Compound; Space group; Case; Theory; Remark; Net spin on the atom (in its Voronoi cell) [electrons]
monoclinic HfO2; P21/c; N on O's site next to Ta on Hf's site, charge -1, spin 1/2, on the O site with 4 Hf at a mean 2.20 Å, about C1 symmetry, nucleus: Ta with 6 O at 2.05 to 2.24 Å and 1 N at 2.12 Å, part of the defect and with the most spin; r2SCAN on HSE06 geometries; -; 0.603
4H-SiC; P63mc; Tc on Si's site, 4H polytype, charge +1, spin 1, on the quasi-cubic site of Si, about C3v symmetry, nucleus: Si with 4 C at 1.88 to 1.90 Å, 3.15 Å from the atom with the most spin, mean of 9 alike; r2SCAN on HSE06 geometries; -; 0.021
Si; -; C_{Si}-In_{Si}, charge 0, spin 1/2, about Cs symmetry, nucleus: Si with 4 Si at 2.36 Å, 3.78 Å from the atom with the most spin, mean of 2 alike, the higher in isotropic coupling's size of 2 such; DD-PBE0 on HSE06 geometries; the cell is far too small for this state; 0.020
Ge; -; Sb_{Ge}-Vac_{Ge}, at the measured lattice, charge -2, spin 1/2, about Cs symmetry, nucleus: Ge with 4 Ge at 2.46 to 2.52 Å, 4.46 Å from the atom with the most spin, mean of 2 alike; PBEsol on HSE06 geometries; probably depends on the cell's size; 0.012
HfZrO4; No. 7; La_{Hf}-Vac_{O}, polar orthorhombic phase, Hf and Zr in alternate (001) planes, charge +2, spin 1/2, on the O site with 2 Hf and 1 Zr at a mean 2.11 Å, about C1 symmetry, nucleus: Hf with 7 O at 2.01 to 2.24 Å, 2.2 Å from the atom with the most spin; r2SCAN on HSE06 geometries; the defect's images may have set the spin's place; -0.015